Calculated properties

v2-sregTM gives Cu3SbS4 in P-43m (-2.4% uniaxial strain along [111]) an electronic DOS in a window of about ±0.2 eV centered on the Fermi energy of 0.250 states/eV per atom.
r2SCAN+rVV10 gives tetragonal MoNbAl₂ in P4/mmm an electronic DOS in a window of about ±0.2 eV centered on the Fermi energy of 0.591 states/eV per atom, a mean Fermi velocity ⟨v_F⟩ of 5.779 10⁵ m/s, an isotropically averaged Drude plasma energy of 6.762 eV, a Drude plasma frequency for light polarized in the basal plane of 6.915 eV, a c-axis Drude plasma frequency of 6.446 eV and a (ρλ)_avg over directions of 7.972 10⁻¹⁶ Ω m².
HISS gives Ta2Se in P4/nmm (+1% biaxial strain in the (001) plane) an electronic DOS in a window of about ±0.2 eV centered on the Fermi energy of 0.491 states/eV per atom.
SOGGA predicts that monoclinic AlB₄N₃P₂ in Cm has an electronic DOS in a window of about ±0.2 eV centered on the Fermi energy of 0.148 states/eV per atom.
GGA-PBEsol gives tetragonal Co₄Al₃Si in P4/mmm an electronic DOS in a window of about ±0.2 eV centered on the Fermi energy of 0.506 states/eV per atom, a spin polarization P close to the Fermi level of 21.67 %, a polycrystalline shear modulus in the Voigt-Reuss-Hill approximation of 107.7 GPa, a Hill Young's modulus E_H of 274.1 GPa, a C11 of 309.5 GPa and a C12 of 147.5 GPa.
r2SCAN-L gives rhombohedral Sr₂Au₃Pb in R3̄m an electronic DOS in a window of about ±0.2 eV centered on the Fermi energy of 0.459 states/eV per atom.
r²SCAN predicts that orthorhombic ZrTiVN₃ in Imm2 has an electronic DOS in a window of about ±0.2 eV centered on the Fermi energy of 0.543 states/eV per atom, an isotropically averaged Drude plasma energy of 5.280 eV and a (ρλ)_avg over directions of 8.145 10⁻¹⁶ Ω m².
optB88-vdW gives Zr3AlC in Pm-3m (on the lattice of Ti3AlC) an electronic DOS in a window of about ±0.2 eV centered on the Fermi energy of 0.337 states/eV per atom.
LAK predicts that orthorhombic Nb₃MoRu₂ in Cmmm has an electronic DOS in a window of about ±0.2 eV centered on the Fermi energy of 0.615 states/eV per atom.
optPBE-vdW predicts that tetragonal AgCu₂ in I4/mmm has an electronic DOS in a window of about ±0.2 eV centered on the Fermi energy of 0.308 states/eV per atom.
DFT-LDA gives tetragonal Hf₃Te₂ in I4/mmm (+3% [100] uniaxial strain) an electronic DOS in a window of about ±0.2 eV centered on the Fermi energy of 0.503 states/eV per atom, a strain energy E_s of 6.002 meV/atom and a stress along the uniaxial loading direction (positive for tension) of 3.016 GPa.
HSE predicts that rhombohedral La₃FeBi in R3m (+2% (0001) biaxial strain, out-of-plane dimension fixed) has an electronic DOS in a window of about ±0.2 eV centered on the Fermi energy of 0.683 states/eV per atom, a strain energy E_s of 8.991 meV/atom and a ⟨σ_∥⟩ (tension positive) of 2.269 GPa.
WC predicts that orthorhombic TaMoRhPt in Pmmm has an electronic DOS in a window of about ±0.2 eV centered on the Fermi energy of 0.543 states/eV per atom and a mean Fermi velocity ⟨v_F⟩ of 5.800 10⁵ m/s.
r2SCAN+SOC gives orthorhombic Mg₂Pd₂Al in Immm an electronic DOS in a window of about ±0.2 eV centered on the Fermi energy of 0.356 states/eV per atom.
r²SCAN predicts that Zr3InC in Pm-3m has an electronic DOS in a window of about ±0.2 eV centered on the Fermi energy of 0.461 states/eV per atom, an isotropically averaged Drude plasma energy of 3.280 eV and a (ρλ)_avg over directions of 19.09 10⁻¹⁶ Ω m².
GGA-PBEsol gives Tl4SbBi3 in P-43m (on the lattice of In4SbBi3) an electronic DOS in a window of about ±0.2 eV centered on the Fermi energy of 0.162 states/eV per atom.
GGA-PBEsol gives monoclinic MgV₂S₄ in C2/m an electronic DOS in a window of about ±0.2 eV centered on the Fermi energy of 0.477 states/eV per atom, a polycrystalline shear modulus in the Voigt-Reuss-Hill approximation of 52.72 GPa, a Hill Young's modulus E_H of 132.0 GPa, a Poisson's ratio (Voigt–Reuss–Hill average) of 0.252, a speed of sound (longitudinal, polycrystalline) of 6.493 km s⁻¹ and a polycrystalline transverse sound velocity of 3.737 km s⁻¹.
r²SCAN gives tetragonal NbPt₃ in I4/mmm an electronic DOS in a window of about ±0.2 eV centered on the Fermi energy of 0.477 states/eV per atom, a mean Fermi velocity ⟨v_F⟩ of 4.930 10⁵ m/s, an isotropically averaged Drude plasma energy of 4.677 eV, a Drude plasma frequency for light polarized in the basal plane of 4.587 eV, a c-axis Drude plasma frequency of 4.852 eV and a (ρλ)_avg over directions of 12.57 10⁻¹⁶ Ω m².
HISS+SOC gives Mg4RhPd2Au in R-3m (+1% uniaxial strain along [0001]) an electronic DOS in a window of about ±0.2 eV centered on the Fermi energy of 0.348 states/eV per atom, a strain energy E_s of 0.791 meV/atom and a stress along the uniaxial loading direction (positive for tension) of 1.603 GPa.
DFT-LDA gives orthorhombic ScZnGaSi in Pmmm (using the ScZnGaAl cell parameters) an electronic DOS in a window of about ±0.2 eV centered on the Fermi energy of 0.414 states/eV per atom.
vdW-DF-C09 gives Ti2TaW3 in Cmmm an electronic DOS in a window of about ±0.2 eV centered on the Fermi energy of 1.305 states/eV per atom.
AM05 gives Pb2Hg2S3Se in R-3m an electronic DOS in a window of about ±0.2 eV centered on the Fermi energy of 0.100 states/eV per atom.
HSEsol+SOC predicts that Sr2AuCu in Amm2 has an electronic DOS in a window of about ±0.2 eV centered on the Fermi energy of 0.464 states/eV per atom and a mean Fermi velocity ⟨v_F⟩ of 5.601 10⁵ m/s.
r²SCAN predicts that orthorhombic Ba₂Zn₄Bi₃P in C222 ((001) biaxial strain, ε = +1.5%) (remark: doubtful) has an electronic DOS in a window of about ±0.2 eV centered on the Fermi energy of 0.234 states/eV per atom and a strain energy E_s of 3.677 meV/atom.